1. La2Au2AlInGa4 (Pmm2): r2SCAN+rVV10+SOC mean density of states in a window of roughly ±0.2 eV centred on E_F 0.250 states/eV per atom
2. ScV2 (P6/mmm, No. 191): GW (G₀W₀@PBEsol) mean density of states in a window of roughly ±0.2 eV centred on E_F 0.953 states/eV per atom, mean magnitude of the group velocity on the Fermi surface 2.573 10⁵ m/s
3. Ag7Cu (P4/mmm, No. 123), +2% (110) biaxial strain: mBEEF mean density of states in a window of roughly ±0.2 eV centred on E_F 0.273 states/eV per atom
4. Sc4SbTe4 (C2/m, No. 12), under uniaxial strain of +2% in the [001] direction: r2SCAN mean density of states in a window of roughly ±0.2 eV centred on E_F 0.330 states/eV per atom, energy difference ΔE with respect to the unstrained lattice 2.125 meV/atom, uniaxial stress σ (positive in tension) 1.202 GPa
5. MnFe5Pd2 (Pmmm, No. 47), -2% (001) biaxial strain: r2SCAN mean density of states in a window of roughly ±0.2 eV centred on E_F 0.691 states/eV per atom, spin polarization ratio near the Fermi energy -61.90 %, maximum local spin moment 3.843 Bohr magnetons, energy difference ΔE with respect to the unstrained lattice 3.383 meV/atom, average in-plane stress (tensile positive) -1.459 GPa
6. LiCuAg3Zn4 (Imm2, No. 44), +1% (010) biaxial strain: optB88-vdW mean density of states in a window of roughly ±0.2 eV centred on E_F 0.272 states/eV per atom
7. ZrRu3N4 (Cmmm, No. 65): optB86b-vdW mean density of states in a window of roughly ±0.2 eV centred on E_F 0.967 states/eV per atom
8. CsCd4Bi3 (P4/mmm, No. 123), under uniaxial strain of +2.4% in the [110] direction: r2SCAN-L mean density of states in a window of roughly ±0.2 eV centred on E_F 0.128 states/eV per atom
9. Au3AsSSe3 (Cm): MN15-L mean density of states in a window of roughly ±0.2 eV centred on E_F 0.300 states/eV per atom
10. FeMnPtAu5 (Pmm2, No. 25): r2SCAN mean density of states in a window of roughly ±0.2 eV centred on E_F 0.408 states/eV per atom, spin polarization ratio near the Fermi energy -37.48 %, arithmetic mean of the Voigt and Reuss shear moduli 27.66 GPa, Hill-averaged Young's modulus 78.26 GPa, maximum local spin moment 4.275 Bohr magnetons, Poisson's ratio from the Hill-averaged bulk and shear moduli 0.415
11. SrBiF6 (R-3m, No. 166), under 8 GPa: r2SCAN mean density of states in a window of roughly ±0.2 eV centred on E_F 0.333 states/eV per atom
12. Ca2ScAg4Ge3 (P-4m2), on the lattice of Ca2ScPd4Ge3: r2SCAN mean density of states in a window of roughly ±0.2 eV centred on E_F 0.376 states/eV per atom, arithmetic mean of the Voigt and Reuss shear moduli 22.87 GPa, Hill-averaged Young's modulus 64.09 GPa, elastic stiffness coefficient c11 145.3 GPa, elastic stiffness coefficient c12 67.26 GPa, elastic stiffness coefficient c13 101.8 GPa
13. AlAuF6 (R-3, No. 148): MVS (remark: doubtful: a missing or small moment may come from starting with too little spin, or none) mean density of states in a window of roughly ±0.2 eV centred on E_F 1.293 states/eV per atom
14. δ-Al3Ni2, [1-100], [11-20] shear strain component = +1.5%: PBEsol mean density of states in a window of roughly ±0.2 eV centred on E_F 0.263 states/eV per atom, energy difference ΔE with respect to the unstrained lattice 0.775 meV/atom, shear stress 1.246 GPa
15. LaGa2Si2 (P-3m1, No. 164): BEEF-vdW mean density of states in a window of roughly ±0.2 eV centred on E_F 0.402 states/eV per atom
16. Cu3SbS4 (P-43m, No. 215): PBEsol mean density of states in a window of roughly ±0.2 eV centred on E_F 0.276 states/eV per atom